DFT results

We ran HSE06 hybrid DFT on GaIn₂La₃ (space group P3̄m1) ((112̄0) plane strained biaxially by +1.6%) and found that its calculated band gap is 0.00 eV.